Simulation summary

* amorphous InGaZnO4 of low density (4.75 g/cm³), O atom (bonded to 2 In and 1 Ga; 3.22 Å from the defect) at interstitial H (charge +1; as a hydroxyl; nearest metals Ga at 2.5 Å, Ga at 2.5 Å, Zn at 2.6 Å, In at 2.9 Å and In at 3.2 Å): DFT (r2SCAN) (remark: not checked against measurements; a learned potential made the glass; the structure isn't a minimum in HSE06; without the cell's charged background, about 0.2 eV higher per unit of positive charge; with the core hole its sign may differ) O 1s XPS binding energy shift (initial-state approximation) referenced to the mean of all O sites in the defect-free film 0.12 eV, O 1s BE shift (initial state only, same atom, defective minus pristine) 0.15 eV